Computed values

[WC] HfAu2 intermetallic in I4/mmm, 3 GPa (remark: without LO-TO splitting): highest optical phonon frequency at Γ = 156 cm-1
[HSE06] titanium orthosilicate (TiSiO4) in Pmmm: calculated Eg = 2.91 eV
[PBEsol] CuAl2S3I in Cm: calculated Eg = 1.55 eV
[LDA] CdClI in P2_1/m: B0 = 20 GPa